First-principles data

r2SCAN + transition-state theory gives interstitial hydrogen in low-density amorphous InGaZnO₄ (4.75 g/cm³) (168-atom sample no. 3) (remark: a learned potential made the glass; the activation energy is too high, to judge by measurements) an E_a(D) of the defect (q = +1, 100–400 °C) of 1.53 eV and a log₁₀(D₀ / cm² s⁻¹) for charge state +1, 100–400 °C of -1.4.